Simulation summary

We ran PBE on Fe5CoSe6 (space group P-3m1, #164) (uniaxial strain ε = +1.5% along [11-20]) and found that its calculated Eg is 0.00 eV.
We ran B3LYP on anatase-type zirconium(IV) oxide (-1% (001) biaxial strain) and found that its calculated Eg is 6.03 eV. In the lab, ZrO2 (phase not stated) shows a band gap of 5.8 eV (gate oxide).
When InAl3Sb4 (space group Pmm2, #25) is calculated with LDA, the calculated Eg is 0.00 eV.
We ran PBEsol on FeCoSi4 (space group R-3m) and found that its calculated Eg is 0.00 eV.